monoclinic Tl2HSeBr in P2_1/m
functional: r2SCAN
remark: doubtful
electron band mass: 0.32 mₑ

Ca2CuO2I in R-3m
functional: MGGAC
electron band mass: 1.01 mₑ

monoclinic ScInAl2N4 in C2/m
functional: PBEsol
electron band mass: 0.57 mₑ

trigonal Cs2YLuS4 in P-3m1
functional: LDA
electron band mass: 0.44 mₑ